Calculated properties

Task: estimate the PBEsol+DMFT result for a neutral chromium self-interstitial in RbScCr2O8 (rubidium scandium chromium oxide) (#12) (36 atoms per supercell).
Answer: largest lasting moment of a d shell in the paramagnet 2.917 μB and largest instantaneous moment of a d shell 3.056 μB

Task: estimate the MS-PBEl result for CaY2ZrP4 (calcium yttrium zirconium phosphide) (#10).
Answer: density of states within about 0.4 eV of the Fermi level 0.141 states/eV per atom

Q: What does PBEsol+DMFT give for Mo12Co3Ir (Fm-3)?
A: The largest lasting moment of a d shell in the paramagnet is 0.622 μB, the largest instantaneous moment of a d shell is 1.768 μB and the mass enhancement of the quasiparticles is 1.422.

Task: estimate the GGA-PBEsol result for the Ba-Mg-Ag compound BaMgAg (#129).
Answer: elastic constant C33 28.34 GPa, elastic constant C44 11.51 GPa, Poisson's ratio (Hill average) 0.330, longitudinal speed of sound in a polycrystal 2.784 km/s, transverse speed of sound in a polycrystal 1.403 km/s and elastic Debye temperature 150.3 K

Task: estimate the HSE result for a neutral vacancy on the oxygen sublattice (site 2 of 3) in Ru2O5 (ruthenium oxide) (#12) (28 atoms per supercell).
Answer: density of states within about 0.4 eV of the Fermi level 0.296 states/eV per atom

Task: estimate the SCAN+rVV10 result for KCaBrI2 (#11) (remark: doubtful: it includes the strain energy of another functional's geometry).
Answer: formation energy -2.07 eV per atom

Task: estimate the BEEF-vdW result for tantalum incorporated on the germanium sublattice in A15 triniobium germanide (1/8 substitution) (remark: doubtful: it includes the strain energy of another functional's geometry).
Answer: substitution energy 0.42 eV

Q: What does r2SCAN+SOC give for titanium incorporated on the iridium sublattice in D019 MoIr3 (1/18 substitution) (remark: doubtful: it includes the strain energy of another functional's geometry)?
A: The substitution energy is -0.80 eV.

Q: What does LDA+U give for Mg2ZnCoF8 (magnesium zinc cobalt fluoride) (#2)?
A: The magnetic moment is 0.25 μB per atom.

Task: estimate the r²SCAN result for the (010) surface of CdSiN2 (Pna21) (10.0 Å film).
Answer: ionization energy 5.74 eV

Task: estimate the TASK result for Li substituting for Au in Nb6RuAu (Pm-3) (1 in 4).
Answer: density of states within about 0.4 eV of the Fermi level 0.698 states/eV per atom

Q: What does r²SCAN give for the Ta-V-Al compound TaVAl (#74)?
A: The density of states within about 0.4 eV of the Fermi level is 0.760 states/eV per atom.

Q: What does r²SCAN give for Te substituting for Sb in InSb (P3m1) (1 in 18) (remark: doubtful)?
A: The substitution energy is -0.03 eV.

Task: estimate the BEEF-vdW result for neutral scandium on the iron site in Sc-Fe-Au compound Sc2FeAu (#123) (32 atoms per supercell).
Answer: density of states within about 0.4 eV of the Fermi level 0.697 states/eV per atom

Task: estimate the HSE result for germanium incorporated on the gallium sublattice in Ta-Ni-Ga compound TaNiGa (#157) (1/9 substitution).
Answer: density of states within about 0.4 eV of the Fermi level 0.359 states/eV per atom

Q: What does r²SCAN give for the (100) surface of ZrMo4 (I4/m) (3.6 Å film)?
A: The density of states within about 0.2 eV of the Fermi level is 1.034 states/eV per atom.

Q: What does GGA-PBEsol give for Sn substituting for Ga in AuAg4Ga (Amm2) (1 in 6)?
A: The density of states within about 0.4 eV of the Fermi level is 0.272 states/eV per atom.

Q: What does r²SCAN give for calcium incorporated on the yttrium sublattice in Y-Ru-Ni compound Y2RuNi (#123) (1/16 substitution)?
A: The density of states within about 0.4 eV of the Fermi level is 0.433 states/eV per atom.

Q: What does rMS-RPBEl give for silicon incorporated on the antimony sublattice in Au2Sb (gold antimonide) (#194) (1/8 substitution)?
A: The density of states within about 0.4 eV of the Fermi level is 0.364 states/eV per atom.

Task: estimate the HISS result for neutral zinc on the nickel site in Sr-Ca-Ni-Zn compound SrCaNiZn (#160) (28 atoms per supercell).
Answer: density of states within about 0.4 eV of the Fermi level 0.543 states/eV per atom

Q: What does r2SCAN+SOC give for a (10-10)-oriented surface of Ca3ZnAl3Ge2 (calcium zinc aluminum germanide) (#189) (d_slab = 18.1 Å) (remark: doubtful: it includes the strain energy of another functional's geometry)?
A: The surface energy is 0.95 J/m².

Task: estimate the GGA-PBEsol result for lead incorporated on the tin sublattice in Sr-Ir-Zn-Sn compound SrIrZnSn (#160) (1/8 substitution).
Answer: substitution energy 0.68 eV

Q: What does GGA-PBEsol give for Ir substituting for Zn in wurtzite-stannite Cu2ZnGeS4 (Pmn21) (1 in 4)?
A: The substitution energy is 2.88 eV.

Q: What does DFT-LDA give for a (100)-oriented surface of Sr-Ca-Zn compound SrCa2Zn2 (#139) (d_slab = 9.8 Å) (remark: doubtful: it includes the strain energy of another functional's geometry)?
A: The surface energy is 0.53 J/m².

Q: What does HISS give for a neutral S vacancy in a sheet of GeS (32-atom cell) (remark: doubtful)?
A: The electron affinity is 4.44 eV.

Task: estimate the HSE result for a film with its surfaces parallel to the (001) planes of Mn-Zn compound Mn2Zn5 (film thickness ca. 10 Å, Miller–Bravais indices {11-23} in the underlying hexagonal lattice) (remark: not the ground state).
Answer: computed band gap 0.00 eV

Task: estimate the DFT-LDA result for arsenic incorporated on the germanium sublattice (next to 2 Ge and 8 Ti) in Ti4TaGe3 (titanium tantalum germanide) (#15) (1/12 substitution).
Answer: density of states within about 0.4 eV of the Fermi level 0.867 states/eV per atom

Task: estimate the r²SCAN result for a (110)-oriented surface of CaLaS2 (calcium lanthanum sulfide) (#123) (d_slab = 8.6 Å) (remark: doubtful).
Answer: work function 1.92 eV

Task: estimate the r2SCAN+SOC result for iodine incorporated on the sulfur sublattice (next to 2 Sn and 1 Zr) in ZrSn3S4Se4 (#12) (1/8 substitution) (remark: doubtful: it includes the strain energy of another functional's geometry).
Answer: substitution energy 0.16 eV

Q: What does GGA-PBEsol give for a (110)-oriented surface of Sc-Au-Zn-Al compound ScAuZnAl (#216) (d_slab = 9.1 Å)?
A: The work function is 4.23 eV.

Task: estimate the r2SCAN+SOC result for Mo2Al2B7C (#42) (distant dopant pair) (remark: doubtful: it includes the strain energy of another functional's geometry).
Answer: interaction energy of the pair (negative for attraction) -0.135 eV

Q: What does DFT-LDA give for neutral copper on the palladium site (site 2 of 4) in Zr-Pd-Cu compound Zr2Pd9Cu (#123) (24-atom supercell, elemental reference states) (remark: doubtful: it includes the strain energy of another functional's geometry)?
A: The formation energy is 0.81 eV.